Crystal	Space group	System	Method	Result
ordered Hf$_{0.8}$Zr$_{0.2}$C	R$\bar{3}$m, no. 166	(0001)-plane biaxial strain: -1.5%	DFT (PBEsol)	density of states within about 0.2 eV of the Fermi level 0.145 states/eV per atom; energy relative to the unstrained cell 9.703 meV/atom; mean in-plane stress, positive in tension -8.486 GPa
L12 Rh$_3$Ta	-	-	WC	density of states within about 0.2 eV of the Fermi level 0.555 states/eV per atom; mean Fermi velocity 5.120 10⁵ m/s